First-principles data

wurtzite AlN (P63mc), Hg on Al's site, charge +1, spin 1, about Cs symmetry, nucleus: N with 3 Al at 1.89 to 1.92 Å and 1 Hg at 2.26 Å, with the most spin, mean of 2 alike / HSE06 hybrid DFT / isotropic ¹⁴N hyperfine coupling a: 7.13 MHz / axial ¹⁴N hyperfine coupling b (A∥ = a + 2b): 13.1 MHz / quadrupole coupling eQVzz/h of ¹⁴N: 5.49 MHz / field-gradient asymmetry η: 0.04 / net spin on the atom (in its Voronoi cell): 0.550 electrons / net s spin on the atom (in its PAW sphere): 0.013 electrons
wurtzite GaN (No. 186), Ca_Ga-S_N associate, charge +1, spin 1/2, about Cs symmetry, nucleus: N with 4 Ga at 1.92 to 1.96 Å, 2.86 Å from the atom with the most spin, mean of 2 alike / r²SCAN on HSE06 geometries (remark: in a test radical the isotropic part was over 25% off the all-electron value) / isotropic ¹⁴N hyperfine coupling a: 5.04 MHz / axial ¹⁴N hyperfine coupling b (A∥ = a + 2b): 3.69 MHz
β-Si3N4, Ir_i defect, charge -2, spin 1/2, about C3h symmetry, nucleus: N with 3 Si at 1.71 to 1.78 Å, 2.98 Å from the atom with the most spin, mean of 6 alike / PBEsol on HSE06 geometries (remark: this charge is never the stable one) / isotropic ¹⁴N hyperfine coupling a: 4.77 MHz / axial ¹⁴N hyperfine coupling b (A∥ = a + 2b): 1.71 MHz / quadrupole coupling eQVzz/h of ¹⁴N: -1.98 MHz / net spin on the atom (in its Voronoi cell): 0.036 electrons
cubic BN (No. 216), Ni_B defect, charge +1, spin 1, about Cs symmetry, nucleus: N with 4 B at 1.55 to 1.57 Å, 3.97 Å from the atom with the most spin, mean of 2 alike / PBEsol on HSE06 geometries / isotropic ¹⁴N hyperfine coupling a: 2.19 MHz / axial ¹⁴N hyperfine coupling b (A∥ = a + 2b): 0.81 MHz / quadrupole coupling eQVzz/h of ¹⁴N: -0.15 MHz / net spin on the atom (in its Voronoi cell): 0.024 electrons